Simulation summary

Crystal & Case & Method & Remark & Energetically favored charge state with the Fermi level at the top of the valence band of amorphous InGaZn$_4$O$_7$ [e] & Most stable charge state when E$_F$ lies at the CBM of a-InGaZn$_4$O$_7$ [e] \\
\hline
Ga_Hf near the a-HfO$_2$/a-InGaZn$_4$O$_7$ interface & 1.0 Å from interface 1 in a-HfO$_2$, coordinated by 7 O & r2SCAN meta-GGA & one site in one model; shallow levels aren't counted; includes a wider rearrangement of the stack & 1 & -1 \\